{"formula": "Mo(110)-(2×1) with 0.5 ML of O in threefold hollow sites", "case": "surface Mo atom (bonded to O and 10 Mo, and to O of the adsorbate; 1.1 Å below the adsorbate-free surface's top heavy atom) beside intact adsorbed MeSO3H, coverage 0.89 × 10¹⁴ cm⁻²", "xc": "RPBE ΔSCF on r2SCAN+rVV10 geometries", "remark": "its lab check passed, but had no case like this; at best metastable, as a reacted form is lower", "Mo 3d5/2 binding energy (referenced to the Fermi level, calibrated to one measured line) [eV]": 228.15, "Mo 3d5/2 binding energy shift relative to the substrate peak [eV]": 0.25}